Computed values

| Formula | Space group | System | Theory | Remark | Result |
|---|---|---|---|---|---|
| α-quartz silica | - | $\mathrm{Pb_{Si}}$ defect, net spin 1 μB at charge -1 and 0 μB at charge -2 | HISS | this method missed its lab check | transition level ε(-/2-) measured from the VBM 5.70 eV; transition level ε(-/2-) measured down from the CBM 3.27 eV |
| amorphous InGaZnO$_4$ cooled from the melt at 3 K/ps | - | Zn atom (bonded to 4 O at 1.96 to 2.12 Å), defect-free, quenched sample 3 | LAK on r2SCAN geometries | such values missed their lab check; a learned potential made the glass | QCC C_Q for Zn-67 26.4 MHz |
| bare monoclinic HfO2(-111) | - | one impact of a neutral 25 eV Ar atom, incident along the normal, on a line that passes 0.83 Å from O 1.0 Å below the top and 1.46 Å from Hf 1.5 Å below the top, slab at 0 K, depths below the host's highest atom, negative above it | r2SCAN molecular dynamics | one trajectory, not a mean | depth coordinate of the projectile at time 1.2 fs -2.77 Å; depth coordinate of the projectile at time 7.1 fs -2.12 Å; depth coordinate of the projectile at time 13 fs -1.47 Å; depth coordinate of the projectile at time 19.1 fs -0.82 Å; depth coordinate of the projectile at time 25.9 fs -0.19 Å; depth coordinate of the projectile at time 36.3 fs 0.37 Å |
| gas-phase reaction Bi(OtBu)3 + HF → BiF(OtBu)2 + tBuOH | - | - | transition-state theory on ωB97M-V//PBE0-D3(BJ) | not checked against measurements; the reactants first form a complex; the barrier from the reactants' complex may be much higher | log10(k$_{obs}$/s⁻¹) under pseudo-first-order conditions, 100 Pa co-reactant, 200 °C 6.4; log10(k$_{obs}$/s⁻¹) under pseudo-first-order conditions, 100 Pa co-reactant, 300 °C 5.6; log10(k$_{obs}$/s⁻¹) under pseudo-first-order conditions, 100 Pa co-reactant, 400 °C 5.1 |
| H-covered Si(111) | - | reaction Si2H6(g) + H* → SiH3* + SiH4(g) (exchange with a surface group; the molecule's Si atom gives one of its own H atoms to the leaving group, and takes the surface's) at a surface Si atom, 1.15 nm² cell | rev-vdW-DF2//r2SCAN+rVV10 | not checked against measurements | E$_{ads}$ of the unreacted molecule (negative = bound) -0.23 eV; energy of the separated products relative to the separated reactants -0.33 eV; reaction energy from separated reactants to adsorbed products, before desorption -0.47 eV; energy required to desorb the gaseous product 0.13 eV |
| H transfer from adsorbed H$_2$O to adsorbed acac, giving Hacac* + OH*, on Mo(110) | - | Hacac: acetylacetone (enol), acac: acetylacetonate | rev-vdW-DF2 | this method missed its lab check | E$_{act}$ vs. separately adsorbed reactants 0.17 eV |
| Ru | P63/mmc | Cl trapped at a vacancy, vacancies in equilibrium, under 1 bar each of HCl and H2, if no compound forms | PBEsol on rescaled r2SCAN geometries | not checked against measurements | log10 of the chlorine solubility (atoms per host atom) at 100 °C -63.6; log10 of the chlorine solubility (atoms per host atom) at 400 °C -37.3; log10 of the chlorine solubility (atoms per host atom) at 800 °C -25.0 |
| bare Ir(111) | - | P atom (in PH2; bonded to 2 H, and to 2 Ir of the surface) of reacted PH3 (split into PH2 (on Ir) and H (on Ir)), coverage 0.98 per nm² | RPBE ΔSCF on r2SCAN+rVV10 geometries | not checked against measurements; other products may be lower | work-function-corrected P 2p3/2 binding energy shift vs. P with 3 bonded H neighbours in PH$_3$ vapour (Φ of the adsorbate-free surface added) -1.72 eV |